Calculated properties

hexagonal InNiNb4C2 (11-20) (P-6m2, No. 187) (7.8 Å thick film) was studied in HSE06 hybrid DFT, where its density of states within about 0.2 eV of the Fermi energy equals 0.351 states/eV per atom.